Compound; Space group; System; Functional; Remark; Mn²⁺ emission energy (r2SCAN+U) [eV]
SrLaZnTaO₆; P2₁; -; r2SCAN+U, scaled to measurement; -; 1.64
Mg3(SO4)2(SeO4); Pnma; -; r2SCAN+U, scaled to measurement; -; 1.79
Sr₂MgTeO₆; C2/m; -; r2SCAN+U, scaled to measurement; -; 2.06
NaLiCaZrF8; I-4; -; r2SCAN+U, scaled to measurement; -; 2.59
Mg₂CdS₃; P3m1; -; r2SCAN+U, scaled to measurement; -; 1.86
LiMgZn₂GaO₅; P2₁; ion: Mn2+; r2SCAN+U, scaled to measurement; -; 2.38
Ca₂Mg₂ZrSi₃O₁₂; I4₁/acd; ion: Mn2+, site: Mg; r2SCAN+U, scaled to measurement; -; 1.69
AgMgPS₄; I4̄; -; r2SCAN+U, scaled to measurement; -; 1.70
BaSrF₄; P4/mmm; -; r2SCAN+U, scaled to measurement; -; 2.37
SrCaSn₂O₆; Pmc2₁; -; r2SCAN+U, scaled to measurement; -; 2.01
Mg₂₇Te₁₆Se₇S₄; F4̄3m; -; r2SCAN+U, scaled to measurement; -; 1.70
MgBeF4; Ia-3d; -; r2SCAN+U, scaled to measurement; -; 2.33
RbMgBO₃; C2/m; -; r2SCAN+U, scaled to measurement; -; 2.23
forsterite (Mg2SiO4); Pnma; -; r2SCAN+U, scaled to measurement; -; 1.94
Li₂Cu₂Mg₂PH₄Cl₉; P1; -; r2SCAN+U, scaled to measurement; relaxed in a mixed state, so perhaps too high; 2.50
olivine-type CaYGaO4; Pnma; ion: Mn2+; r2SCAN+U, scaled to measurement; -; 1.73
CaSi2Se5; Cmce; ion: Mn2+; r2SCAN+U, scaled to measurement; -; 1.54
CdZnGeSiN₄; I4̄; -; r2SCAN+U, scaled to measurement; -; 1.97
MgZnGaBr₇; Cc; -; r2SCAN+U, scaled to measurement; -; 1.95
Ba₂Mg(BO₃)₂; R3̄m; -; r2SCAN+U, scaled to measurement; -; 1.98
SrMgSn₂O₆; P4₂/nmc; -; r2SCAN+U, scaled to measurement; -; 2.45
SrMgB2O5; P21/c; -; r2SCAN+U, scaled to measurement; -; 1.56
NaCdAlF₆; P6₃22; -; r2SCAN+U, scaled to measurement; -; 2.51
Ca(OH)2; P-3m1; -; r2SCAN+U, scaled to measurement; -; 1.72